DFT results

| Compound | Space group | Case | Functional | log10 H self-diffusivity (or upper limit) in MD simulations with a universal machine-learned force field at T = 600 K and 2% H-site vacancy concentration [cm²/s] | log₁₀ σ_H (ionic, 600 K, 2% of H sites vacant, universal-potential MD, value or upper limit) [S/cm] |
|---|---|---|---|---|---|
| BaSrH4 | No. 26 | element: H, temperature: 600, vacancies: 2 | PET-MAD, by classical dynamics | -5.92 | -0.65 |